Calculated properties

We ran RPBE//r2SCAN+rVV10 on the etch step *InCl + Cl2(g) → *InCl-Cl + Cl (on 1 As), where Cl is shared with In (Cl2 splitting its Cl-Cl bond; once the site has reacted with 1 Cl2) on bare InAs(110) (1.57 nm² cell) (remark: not checked against measurements) and found that its adsorption energy before reaction (negative if bound) is 0.10 eV and its reaction energy (from the separated reactants to the product) is -1.71 eV. We ran r2SCAN on interstitial H (charge -1; with two electrons trapped on metals) in amorphous indium gallium zinc oxide with an atomic ratio of In:Ga:Zn = 5:1:3 (remark: not checked against measurements; a learned potential made the glass; without the cell's charged background, about 0.2 eV higher per unit of positive charge; with the core hole its sign may differ; most sites may ionize in a larger cell; some sites aren't minima in HSE06; most sites include a lasting rearrangement of the glass; most sites are probably less stable than at charge +1) and found that its initial-state O 1s binding-energy shift (averaged over the O other than a hydroxyl's within 4 Å of the defect, relative to the same atoms without it, mean over 26 sites) is -0.03 eV, its initial-state O 1s binding-energy shift (averaged over the O other than a hydroxyl's within 4 Å of the defect, relative to the same atoms without it, lowest of 26 sites) is -0.20 eV and its initial-state O 1s binding-energy shift (averaged over the O other than a hydroxyl's within 4 Å of the defect, relative to the same atoms without it, highest of 26 sites) is 0.17 eV. We ran HISS on V_O with added N near the a-SiO2/a-InGaZnO4 interface (2.2 Å into the amorphous InGaZnO4 from interface 2) (remark: one site in one model; includes a wider rearrangement of the stack; an unsure charge correction; not checked against measurements) and found that its binding energy (positive if bound) relative to a free N atom (charge +1 before and after) is 3.48 eV. We ran harmonic transition-state theory on RPBE//rev-vdW-DF2 on the reaction AlH3(N(CH3)3)* → AlH2(N(CH3)3)* + H* on Al/Ni-terminated NiAl(110) precovered with 3.0 Me-amd per nm² (1.64 nm² cell, Me-amd: N,N'-dimethylacetamidinate) (remark: getting through the layer probably has a higher barrier; may be too fast, as any rise to the separated fragments isn't counted; the reactant is unbound in this method, so this means little) and found that its log10 of the forward rate constant in s⁻¹ (200 °C) is -15.0, its log10 of the forward rate constant in s⁻¹ (300 °C) is -10.6 and its log10 of the forward rate constant in s⁻¹ (400 °C) is -7.6. We ran harmonic transition-state theory on RPBE//rev-vdW-DF2 on the reaction HI* → H* + I* on Ir(111) precovered with 2.5 Me-amd per nm² (1.61 nm² cell, Me-amd: N,N'-dimethylacetamidinate) (remark: any barrier to entering the layer is left out; the saddle is mainly another motion than the bond's breaking) and found that its log10 of the reaction probability per collision from the gas (300 °C, if the layer doesn't block it) is -3.8. When interstitial O at the Al-terminated θ-CuAl2(001)/Ta-terminated WC-type TaN(0001) coincidence interface (one solute atom per 1.08 nm², matched at 3:15 surface cells, rotated by 15°, TaN strained by 0.1% and -3.7%) is calculated with PBEsol (remark: not checked against measurements; an idealized interface, with no sites tried inside the TaN), the segregation energy from an interstitial site in bulk CuAl2 (negative if bound) (most stable site) is -0.70 eV. When an O atom (bonded to 1 In and 2 Ga; to 2 In and 2 Ga without the defect; 3.05 Å from the defect) at interstitial H (charge +1; as a hydroxyl; nearest metals Ga at 2.4 Å, Zn at 2.5 Å, Ga at 2.8 Å, Zn at 2.9 Å and Ga at 3.1 Å) in amorphous In-Ga-Zn oxide (In:Ga:Zn = 3:2:1) is calculated with r2SCAN (remark: such values missed their lab check; a learned potential made the glass), the quadrupole coupling C_Q of ¹⁷O is 5.61 MHz and the field-gradient asymmetry η is 0.28. We ran PBEsol on V randomly substituted for Mo in molybdenum in Im-3m, #229 (25.0 per 100 lattice sites) and found that its root-mean-square displacement of the atoms from their lattice sites is 0.03 Å and its largest principal strain against the perfect crystal at equal volume (in any cell, uncertain by up to 2 points) is 0.1 %. We ran r2SCAN+rVV10 on wurtzite ZnO with 25% Be on the cation sublattice ((0001) film at +1% biaxial strain, one quasi-random Zn36Be12O48 cell, uniform polarization reversal through the layered hexagonal structure) (remark: not checked against measurements) and found that its switching barrier is 206.4 meV per formula unit, its energy of the reversed state relative to the start, with the dopants left in place is -2.9 meV per formula unit and its spontaneous polarization (half the charge switched along c) is 88.5 μC/cm². When As-site-doped AlAs (F-43m) with 6.8×10²⁰ Si atoms per cm³ (3.12% of that sublattice) (periodic array of neutral dopants, at the undoped r2SCAN lattice, no spin-orbit coupling) is calculated with HSE06 on r2SCAN geometries (remark: this method missed its lab check), the optical effective mass of the holes is 0.528 m_e and the unscreened plasma energy is 1.34 eV. We ran PBEsol on the band of the bend of CH bonded to two C and Rh (mixed with the C-C stretch of CH bonded to two C and Rh; the 3rd highest in wavenumber of 6 such; 2 modes per cell) at the reacting site before the step C5H5* + H* → CpH (earlier: CpH dissociates at a bond to H) on pristine Rh(111) slab (1.0 nm² cell) (remark: such values missed their lab check in r2SCAN+rVV10) and found that its harmonic wavenumber (intensity-weighted mean) is 1019 cm-1. We ran LAK on r2SCAN geometries on an In atom (bonded to 5 O and 1 H; to 6 O without the defect; 1.93 Å from the defect) at an O vacancy holding two H (charge 0; as two H on metals; the missing O was bonded to 4 In; nearest metals In at 2.2 Å, In at 2.2 Å, In at 2.2 Å, In at 2.4 Å and In at 3.7 Å) in amorphous In-Ga-O with In:Ga = 3:1 (remark: such values missed their lab check, which had only other elements; a learned potential made the glass) and found that its quadrupole coupling C_Q of ¹¹⁵In is 126 MHz. When the reaction H2Se(g) → SeH* + H* (dissociative adsorption) at the two atoms of one dimer (bare As and bare As) on clean GaAs(001)-c(4×4)β (the dimer is the middle one of its block, 1.28 nm² cell) is calculated with r2SCAN+rVV10 (remark: not checked against measurements), the adsorption energy before reaction (negative if bound) is -0.24 eV and the reaction energy (from the separated reactants to the product) is 0.60 eV. When a surface Ti atom (bonded to 5 N, and to C of the adsorbate; 0.1 Å below the adsorbate-free surface's top heavy atom; one of 2 alike) beside intact adsorbed CF on bare TiN(100) (coverage 0.86 per nm²) is calculated with r2SCAN ΔSCF on r2SCAN+rVV10 geometries (remark: its lab check passed, but had no case like this; its calibration, in a metal, may not carry over; at best metastable, as a reacted form is lower), the core-level Ti 2p3/2 binding energy (from the Fermi level, calibrated to one measured line) is 454.85 eV. When the MgCp2 + clean Ta(110) adsorption system (coverage 0.81 per nm², intact) is calculated with r2SCAN+rVV10 (remark: partly dissociated, with a bond stretched by over 18%; at best metastable, as a reacted form is lower in r2SCAN+rVV10), the shortest bond from adsorbate Mg to surface Ta is 2.83 Å, the shortest bond from adsorbate C to surface Ta is 2.11 Å, the shortest bond from adsorbate H to surface Ta is 2.07 Å, the largest change in Mg-C bond length on adsorption is 2.502 Å, the largest change in C-C bond length on adsorption is 0.139 Å and the largest change in C-H bond length on adsorption is 0.067 Å. When a surface Zr atom (bonded to 6 O, and to Cl of the adsorbate; 1.5 Å below the adsorbate-free surface's top heavy atom) beside intact adsorbed AlMe2Cl on OH-terminated m-ZrO2(-111) (4.5 bridging OH nm⁻²) (coverage 0.75 per nm²) is calculated with r2SCAN ΔSCF on r2SCAN+rVV10 geometries (remark: its lab check passed, but had no case like this; partly dissociated, with a bond stretched by over 18%; a bond of the surface opens; less sure for a transition metal in a compound), the core-level Zr 3d5/2 binding-energy shift (relative to the substrate's own line) is 0.13 eV, the initial-state part of the Zr 3d5/2 shift (relative to the substrate's own line) is 0.08 eV and the final-state (screening) part of the Zr 3d5/2 shift (relative to the substrate's own line) is 0.05 eV.